Simulation summary

Within PET-OMAD-S (machine-learned potential), In₂GaPAs₂ [#6] is found to have a formation energy of -0.2 eV/atom.
Within v2-sregTM, AlRu₂MoN₄ [#156] (lattice parameters set to CrRu₂MoN₄ values) is found to have a density of states within about 0.2 eV of the Fermi level of 0.588 states/eV per atom.
Within PBEsol+D3, GeH₃BCl₅PSi [#11] (under 1 GPa pressure) is found to have a theoretical band gap of 2.7 eV.
Within LDA+SOC, UFe₄C₄ [#87] is found to have a magnetic moment of 0.0 μB/atom.
Within GGA-PBEsol, NbIr [Pnma] is found to have a bulk modulus of 269 GPa. In experiments on NbIr (CuAu type, P4/mmm), the bulk modulus is 301 GPa.
Within GGA-PBEsol, CaHfO₃ [#194] is found to have a hole mass (harmonic mean over directions) of 1.580 m_e.
Within HSE06+D3, CH₄N₂Se [#14] (lattice parameters set to CH₄N₂S values) is found to have a theoretical smallest direct gap of 4.931 eV.
Cs₂CrClBr₅ [#107] was studied in AM05, where its theoretical band gap equals 0.0 eV.